{"compound": "bare W(110) versus amorphous Si3N4 with surface densities of 4.3 nm⁻² NH2 and 4.3 nm⁻² NH", "system": "initial uptake of tetrakis(dimethylamido)hafnium after the inhibitor 2,2,6,6-tetramethyl-3,5-heptanedione (enol) (100 Pa; a layer with a one-molecule gap in each cell wherever it stays), precursor pressure of 10 Pa", "method": "transition-state theory on rev-vdW-DF2//r²SCAN+rVV10 (no better than guessing on published processes)", "remark": "this method missed its lab check on sticking probabilities; first steps on ideal surfaces, not a film's selectivity; one patch of a glass that a learned potential made; the slab has a lower form; this approach missed its lab check on selectivity; uptake on W(110) may be too high", "log10 of the ratio of the uptake rate on W(110) to that on Si3N4 at 150 °C": 3.5, "log10 of the ratio of the uptake rate on W(110) to that on Si3N4 at 250 °C": 4.9, "log10 of the ratio of the uptake rate on W(110) to that on Si3N4 at 350 °C": 5.8}